Simulation summary

[HSE06 ΔSCF on r²SCAN+rVV10 geometries] hydroxylated (-111) face of monoclinic-phase HfO2 bearing 2.3 terminal and 2.3 bridging OH groups per square nanometer, surface Hf atom (bonded to 6 O, and to O of the adsorbate; 1.6 Å below the adsorbate-free surface's top heavy atom) beside intact adsorbed SiMe3(OEt), at a coverage of 0.76/nm² (remark: its lab check passed, but had no case like this; less sure for a transition metal in a compound): Hf 4f7/2 binding energy shift relative to the substrate peak = 0.36 eV